Compound, Symmetry, Theory, Remark, Result
Ba4S3O, C2/m, r2SCAN meta-GGA, -, hole mass (harmonic mean over directions) 0.604 m_e
NaLi2InP2, P-3m1, r2SCAN meta-GGA, doubtful, hole mass (harmonic mean over directions) 0.808 m_e
In4Al2PAs5, P3m1, DFT (PBEsol), doubtful: the gap is so narrow that the bands may be inverted, hole mass (harmonic mean over directions) 0.071 m_e
Cu2SnSiO6, Pmm2, v2-sregTM, not the ground state, hole mass (harmonic mean over directions) 1.801 m_e; largest spin moment on one atom 0.666 μB
Mg2HgO3, C2/c, r2SCAN meta-GGA, doubtful: the gap is so narrow that the bands may be inverted, hole mass (harmonic mean over directions) 0.833 m_e
HgZn4S5, I-4m2, rev-vdW-DF2, -, hole mass (harmonic mean over directions) 0.308 m_e
Sc2InAl2N5, R-3m, TASK, -, hole mass (harmonic mean over directions) 0.634 m_e
Ba2SnO4, Fddd, SCAN+rVV10, doubtful, hole mass (harmonic mean over directions) 1.917 m_e
MgBeGe2As4, I-4, PBEsol+D3, -, hole mass (harmonic mean over directions) 0.170 m_e
Cd3ZnS2Te2, P3m1, TASK, -, hole mass (harmonic mean over directions) 0.392 m_e
InB3N4, Cm, r2SCAN+rVV10, doubtful, hole mass (harmonic mean over directions) 0.692 m_e
Ba2AgCuTe2F2, P-4m2, r2SCAN meta-GGA, -, hole mass (harmonic mean over directions) 0.591 m_e
NaLuTe2, R-3m, r2SCAN meta-GGA, -, hole mass (harmonic mean over directions) 0.327 m_e; highest zone-centre vibration of the computed cell 159.9 cm⁻¹
AgMgAsS4, I-4, AM05, -, hole mass (harmonic mean over directions) 1.444 m_e
TeSeO6, Pnn2, r2SCAN+D3(BJ), -, hole mass (harmonic mean over directions) 2.310 m_e
Hg2SeS, P1, SCAN+rVV10, -, hole mass (harmonic mean over directions) 1.047 m_e; energy of mixing from HgSe and HgS in the P3221 structure 4.766 meV/atom
ScGaSe2O6F2, Pm, r2SCAN+D3(BJ)-ATM, doubtful, hole mass (harmonic mean over directions) 2.237 m_e
AlAsO4, Fd-3m, DFT (PBEsol), -, hole mass (harmonic mean over directions) 1.593 m_e; shear modulus (Hill average) 66.22 GPa; Young's modulus (Hill average) 179.4 GPa; elastic constant C11 231.5 GPa; elastic constant C12 193.2 GPa; elastic constant C44 141.7 GPa
Na3Cu2AuC6, C2/m, optB88-vdW, doubtful, hole mass (harmonic mean over directions) 1.189 m_e
Li2TaNbO6, Imm2, SOGGA, -, hole mass (harmonic mean over directions) 1.645 m_e
Cs2NaIrCl6, Fm-3m, WC, -, hole mass (harmonic mean over directions) 2.721 m_e
Mg4Te3O, P-43m, r2SCAN meta-GGA, -, hole mass (harmonic mean over directions) 0.542 m_e
AuCuSb2Se4, I-4, HSE06 hybrid DFT, doubtful, hole mass (harmonic mean over directions) 0.679 m_e
LaYO4, P1, AM05, -, hole mass (harmonic mean over directions) 1.446 m_e; energy of mixing from LaO2 and YO2 in the Amm2 structure 11.73 meV/atom
Pb2WO5, C2/c, SOGGA, -, hole mass (harmonic mean over directions) 0.729 m_e
YBiS3, P2_1/m, r2SCAN meta-GGA, doubtful: two programs disagree under PBEsol, hole mass (harmonic mean over directions) 1.118 m_e
Cu2Sc2S3Te, C2, HSE06 hybrid DFT, -, hole mass (harmonic mean over directions) 0.393 m_e
SnGe2Si6C, Cm, HSE06 hybrid DFT, -, hole mass (harmonic mean over directions) 0.207 m_e; energy of mixing from Ge3Si6C and Sn3Si6C in the Cm structure -34.43 meV/atom
Sn4F4I3Br, Cm, rVV10, -, hole mass (harmonic mean over directions) 0.854 m_e
Na2LiAu3C6, R32, DFT (PBEsol), -, hole mass (harmonic mean over directions) 0.862 m_e; shear modulus (Hill average) 19.19 GPa; Young's modulus (Hill average) 49.48 GPa; elastic constant C11 20.77 GPa; elastic constant C12 15.69 GPa; elastic constant C13 -1.80 GPa
AgZnAsO4, I-4, DFT (PBEsol), doubtful, hole mass (harmonic mean over directions) 2.194 m_e
MgPb4S5, R3m, r2SCAN meta-GGA, -, hole mass (harmonic mean over directions) 1.011 m_e